Calculated properties

| formula | symmetry | case | functional | remark | solution energy (Sc-rich, Bi from bulk Bi) [eV] | solution energy (Al-rich, Bi from bulk Bi) [eV] |
|---|---|---|---|---|---|---|
| ScAl | Pm-3m | Bi on Al's site, rich limits set by the pure elements or spontaneous vacancies, ignoring other compounds | optB86b-vdW on r²SCAN geometries | not checked against measurements | 0.03 | 0.98 |